Calculations on ZnPt3O6 (space group Cmmm, #65) (at 600 K) with r2SCAN meta-GGA yield a lattice thermal conductivity along the a axis of 9.3 W/m·K, a κ_lat (b axis) of 7.5 W/m·K and a κ_ph ∥ c of 12 W/m·K.
With r2SCAN+U, we obtain for Ba2Ni(BO3)2 (space group C2/m) (at 600 K) a lattice thermal conductivity along the a axis of 1.8 W/m·K, a κ_lat (b axis) of 1.7 W/m·K and a κ_ph ∥ c of 1.2 W/m·K.
Calculations on ZnCoCr4O8 (space group F-43m, #216) (at 600 K) with r2SCAN+U yield a phonon thermal conductivity (κ_ph) of 20 W/m·K, a κ_L (isotopically pure) of 20 W/m·K, a lattice thermal conductivity at a grain size of 100 nm of 11 W/m·K, a thermal diffusivity of the lattice of 5.4 mm²/s, a ρc_v of 3.66 MJ/(m³ K) and a heat-capacity-weighted anharmonic linewidth-to-frequency ratio in percent of 1.2.
With r2SCAN+rVV10, we obtain for CsErZnTe3 (space group Cmcm) (at 300 K) a lattice thermal conductivity along the a axis of 1.9 W/m·K, a κ_lat (b axis) of 0.48 W/m·K and a κ_ph ∥ c of 1.2 W/m·K.
With r2SCAN+rVV10, we obtain for MgAsS3 (space group C2/m, #12) (at 300 K) a lattice thermal conductivity along the a axis of 9.6 W/m·K, a κ_lat (b axis) of 8.8 W/m·K and a κ_ph ∥ c of 2.8 W/m·K.
With r2SCAN+rVV10, we obtain for Ca5Bi3F (space group I4/mcm, #140) (at 600 K) a phonon thermal conductivity (κ_ph) of 0.59 W/m·K, a κ_L (isotopically pure) of 0.59 W/m·K, a lattice thermal conductivity at a grain size of 100 nm of 0.53 W/m·K, a thermal diffusivity of the lattice of 0.41 mm²/s, a ρc_v of 1.43 MJ/(m³ K) and a heat-capacity-weighted anharmonic linewidth-to-frequency ratio in percent of 8.0.
With r2SCAN+rVV10, we obtain for Ba3LaInSe6 (space group R-3c, #167) (at 600 K) a phonon thermal conductivity (κ_ph) of 0.74 W/m·K, a κ_L (isotopically pure) of 0.74 W/m·K, a lattice thermal conductivity at a grain size of 100 nm of 0.66 W/m·K, a thermal diffusivity of the lattice of 0.55 mm²/s, a ρc_v of 1.35 MJ/(m³ K) and a heat-capacity-weighted anharmonic linewidth-to-frequency ratio in percent of 5.0.
With r2SCAN meta-GGA, we obtain for M'-holmium orthotantalate (at 600 K) a phonon thermal conductivity (κ_ph) of 3.6 W/m·K, a κ_L (isotopically pure) of 3.6 W/m·K, a lattice thermal conductivity at a grain size of 100 nm of 2.9 W/m·K, a thermal diffusivity of the lattice of 1.1 mm²/s, a ρc_v of 3.16 MJ/(m³ K) and a heat-capacity-weighted anharmonic linewidth-to-frequency ratio in percent of 4.2.
Calculations on CaZnPF (space group P4/nmm, #129) (at 600 K) with r2SCAN meta-GGA yield a phonon thermal conductivity (κ_ph) of 2.4 W/m·K, a κ_L (isotopically pure) of 2.4 W/m·K, a lattice thermal conductivity at a grain size of 100 nm of 2.0 W/m·K, a thermal diffusivity of the lattice of 0.98 mm²/s, a ρc_v of 2.47 MJ/(m³ K) and a heat-capacity-weighted anharmonic linewidth-to-frequency ratio in percent of 5.1.
Calculations on Sr2ZnBiN (space group P21/m, #11) (at 600 K) with r2SCAN+rVV10 yield a phonon thermal conductivity (κ_ph) of 1.1 W/m·K, a κ_L (isotopically pure) of 1.1 W/m·K, a lattice thermal conductivity at a grain size of 100 nm of 0.87 W/m·K, a thermal diffusivity of the lattice of 0.69 mm²/s, a ρc_v of 1.59 MJ/(m³ K) and a heat-capacity-weighted anharmonic linewidth-to-frequency ratio in percent of 6.1.
With r2SCAN+rVV10, we obtain for AgAlTeSe (space group Cc, #9) (at 300 K) a phonon thermal conductivity (κ_ph) of 0.98 W/m·K, a κ_L (isotopically pure) of 0.98 W/m·K, a lattice thermal conductivity at a grain size of 100 nm of 0.72 W/m·K, a thermal diffusivity of the lattice of 0.68 mm²/s, a ρc_v of 1.43 MJ/(m³ K) and a heat-capacity-weighted anharmonic linewidth-to-frequency ratio in percent of 3.9.
With r2SCAN meta-GGA, we obtain for Aurivillius-phase strontium bismuth tantalum oxide (space group Cmc21, #36) (at 300 K) a phonon thermal conductivity (κ_ph) of 1.7 W/m·K, a κ_L (isotopically pure) of 1.7 W/m·K, a lattice thermal conductivity at a grain size of 100 nm of 1.7 W/m·K, a thermal diffusivity of the lattice of 0.70 mm²/s, a ρc_v of 2.41 MJ/(m³ K) and a heat-capacity-weighted anharmonic linewidth-to-frequency ratio in percent of 5.0.
With r2SCAN meta-GGA, we obtain for SmMoO4F (space group P21/c, #14) (at 600 K) a lattice thermal conductivity along the a axis of 1.2 W/m·K, a κ_lat (b axis) of 1.1 W/m·K and a κ_ph ∥ c of 1.4 W/m·K.
Calculations on Mg3MnO2(BO3)2 (space group C2/m, #12) (at 600 K) with r2SCAN+U yield a phonon thermal conductivity (κ_ph) of 10 W/m·K, a κ_L (isotopically pure) of 10 W/m·K, a lattice thermal conductivity at a grain size of 100 nm of 8.0 W/m·K, a thermal diffusivity of the lattice of 2.7 mm²/s, a ρc_v of 3.82 MJ/(m³ K) and a heat-capacity-weighted anharmonic linewidth-to-frequency ratio in percent of 2.1.
With r2SCAN meta-GGA, we obtain for Zn2SiS4 (space group I-42m) (at 300 K) a lattice thermal conductivity along the a axis of 12 W/m·K, a κ_lat (b axis) of 12 W/m·K and a κ_ph ∥ c of 16 W/m·K.
Calculations on PbFCl-type lanthanum sulfofluoride (at 300 K) with r2SCAN meta-GGA yield a phonon thermal conductivity (κ_ph) of 4.7 W/m·K, a κ_L (isotopically pure) of 4.7 W/m·K, a lattice thermal conductivity at a grain size of 100 nm of 3.5 W/m·K, a thermal diffusivity of the lattice of 2.4 mm²/s, a ρc_v of 2.00 MJ/(m³ K) and a heat-capacity-weighted anharmonic linewidth-to-frequency ratio in percent of 2.1.